| compound | system | method | remark | core-level Hf 4f7/2 binding-energy shift (relative to the substrate's own line) [eV] |
|---|---|---|---|---|
| bare monoclinic HfO2(-111) | surface Hf atom (bonded to 6 O, and to C of the adsorbate; 1.3 Å below the adsorbate-free surface's top heavy atom; one of 3 alike) beside intact adsorbed MgCp2, coverage 0.76 per nm² | HSE06 ΔSCF on r2SCAN+rVV10 geometries | its lab check passed, but had no case like this; partly dissociated, with a bond stretched by over 18%; less sure for a transition metal in a compound | 0.10 |